Simulation summary

r2SCAN run on Nb3WCo12 (space group P4/mmm) finished: density of states within about 0.4 eV of the Fermi energy = 0.821 states/eV per atom
PBEsol run on NaCl-type BiY finished: density of states within about 0.2 eV of the Fermi energy = 0.154 states/eV per atom, mean carrier speed at the Fermi energy = 7.412 10⁵ m/s
r2SCAN run on B2 AgMg (space group Pm3̄m) finished: C44 = 55.01 GPa, VRH Poisson's ratio = 0.301, aggregate compressional wave velocity VP = 4.340 km/s, isotropic aggregate VS = 2.315 km/s, Debye temperature ΘD from the average sound velocity = 294.0 K; vs expt.: C44 = 51.7 GPa (beta', single crystal, 77 K)
PBEsol run on double perovskite WNiBa₂O₆, +6.75% [110]/[001] shear strain finished: avg. NN distance rNN = 2.116 Å, minimum distance from Ba to its nearest neighbors = 2.769 Å, longest Ba–neighbour distance in the first coordination sphere = 2.908 Å